DFT results

## titanium disilicide (No. 63), S hopping between interstitial positions, via kick-out of Si by S, along [010], the slowest diffusion direction
PBEsol + harmonic transition-state theory on rescaled r2SCAN geometries and vibrations results
remark: not checked against measurements; an unconverged hop may be higher; most of the impurity would be trapped at vacancies, so a measured diffusivity would be lower
base-10 logarithm of the diffusivity D (m²/s) at 100 °C: -25.2
base-10 logarithm of the diffusivity D (m²/s) at 400 °C: -16.9
base-10 logarithm of the diffusivity D (m²/s) at 800 °C: -13.1
Arrhenius activation energy E_a of diffusion at 400 °C: 1.37 eV
log10 of the diffusion pre-exponential factor D_0 (m²/s) at 400 °C: -6.6

## TaN (P-6m2), Cl migration by the interstitial mechanism, at rest Cl takes a site of N and pushes that atom out, in the fastest direction, along [001]
RPBE + harmonic transition-state theory on rescaled r2SCAN geometries and vibrations results
remark: not checked against measurements; the small cell strains the interstitial, raising its energy; the small cell strains the saddle, raising its energy; a lower path may have been missed; most of the impurity would be trapped at vacancies, so a measured diffusivity would be lower; reaching this path from the most stable site may cost more
base-10 logarithm of the diffusivity D (m²/s) at 100 °C: -55.6
base-10 logarithm of the diffusivity D (m²/s) at 400 °C: -33.9
base-10 logarithm of the diffusivity D (m²/s) at 800 °C: -23.8
Arrhenius activation energy E_a of diffusion at 400 °C: 3.61 eV
log10 of the diffusion pre-exponential factor D_0 (m²/s) at 400 °C: -6.8

## ditantalum nitride (No. 162), S hopping between interstitial positions, resting configuration: S substituting for N, displaced N atom pushed off its site, minimum-diffusivity direction [001]
r2SCAN + harmonic transition-state theory results
remark: not checked against measurements; the lowest interstitial has a host atom off its site, which may take a high barrier to reach; in the undisturbed crystal it would dissolve less, bind to vacancies more strongly and perhaps move faster; one saddle of the network is mostly a move of host atoms, with an assumed prefactor; most of the impurity would be trapped at vacancies, so a measured diffusivity would be lower; reaching this path from the most stable site may cost more
base-10 logarithm of the diffusivity D (m²/s) at 100 °C: -48.0
base-10 logarithm of the diffusivity D (m²/s) at 400 °C: -29.4
base-10 logarithm of the diffusivity D (m²/s) at 800 °C: -20.8
Arrhenius activation energy E_a of diffusion at 400 °C: 3.08 eV
log10 of the diffusion pre-exponential factor D_0 (m²/s) at 400 °C: -6.3

## niobium disilicide (No. 180), B hopping between interstitial positions, direction of maximum diffusivity, which lies in the (001) plane
RPBE + harmonic transition-state theory on rescaled r2SCAN geometries and vibrations results
remark: not checked against measurements
base-10 logarithm of the diffusivity D (m²/s) at 100 °C: -33.2
base-10 logarithm of the diffusivity D (m²/s) at 400 °C: -20.9
base-10 logarithm of the diffusivity D (m²/s) at 800 °C: -15.2
Arrhenius activation energy E_a of diffusion at 400 °C: 2.04 eV
log10 of the diffusion pre-exponential factor D_0 (m²/s) at 400 °C: -5.7

## tungsten carbide (No. 187), O hopping between interstitial positions, near-isotropic diffusion, value for the slowest direction
r2SCAN+rVV10 + harmonic transition-state theory on rescaled r2SCAN geometries and vibrations results
remark: not checked against measurements; a lower path may have been missed; most of the impurity would be trapped at vacancies, so a measured diffusivity would be lower
base-10 logarithm of the diffusivity D (m²/s) at 100 °C: -44.4
base-10 logarithm of the diffusivity D (m²/s) at 400 °C: -27.1
base-10 logarithm of the diffusivity D (m²/s) at 800 °C: -19.0
Arrhenius activation energy E_a of diffusion at 400 °C: 2.89 eV
log10 of the diffusion pre-exponential factor D_0 (m²/s) at 400 °C: -5.5

## molybdenum mononitride (No. 62), O hopping between interstitial positions, resting configuration: O substituting for N, displaced N atom pushed off its site, minimum-diffusivity direction [100]
r2SCAN+rVV10 + harmonic transition-state theory on rescaled r2SCAN geometries and vibrations results
remark: not checked against measurements; the lowest interstitial has a host atom off its site, which may take a high barrier to reach; in the undisturbed crystal it would dissolve less, bind to vacancies much more strongly and perhaps move faster; the small cell strains the saddle, raising its energy; one saddle of the network is mostly a move of host atoms, with an assumed prefactor; one hop wasn't confirmed by a DFT saddle, so a barrier may be higher; a lower path may have been missed; most of the impurity would be trapped at vacancies, so a measured diffusivity would be lower; reaching this path from the most stable site may cost more
base-10 logarithm of the diffusivity D (m²/s) at 100 °C: -49.9
base-10 logarithm of the diffusivity D (m²/s) at 400 °C: -30.8
base-10 logarithm of the diffusivity D (m²/s) at 800 °C: -21.9
Arrhenius activation energy E_a of diffusion at 400 °C: 3.18 eV
log10 of the diffusion pre-exponential factor D_0 (m²/s) at 400 °C: -7.0

## added fluorine atom in amorphous TaN, mean of per-cell values, not corrected for tunneling
RPBE + harmonic transition-state theory on rescaled r2SCAN geometries and vibrations results
remark: not checked against measurements; a most stable site has a host atom moved to another place, and a lower one may have been missed; an unconverged hop may be higher; leaves out a cell with no converged saddle; for H in metallic glasses such barriers are mostly above the measured ones; a learned potential made the glass; may be off by several orders of magnitude
lg(D/(m²·s⁻¹)) at 25 °C: -56.2
lg(D/(m²·s⁻¹)) at 100 °C: -46.3
lg(D/(m²·s⁻¹)) at 400 °C: -28.7

## pentatitanium trisilicide (No. 193), F hopping between interstitial positions, in the direction of most rapid transport, [001]
r2SCAN + harmonic transition-state theory results
remark: not checked against measurements
base-10 logarithm of the diffusivity D (m²/s) at 100 °C: -32.0
base-10 logarithm of the diffusivity D (m²/s) at 400 °C: -20.7
base-10 logarithm of the diffusivity D (m²/s) at 800 °C: -15.5
Arrhenius activation energy E_a of diffusion at 400 °C: 1.87 eV
log10 of the diffusion pre-exponential factor D_0 (m²/s) at 400 °C: -6.7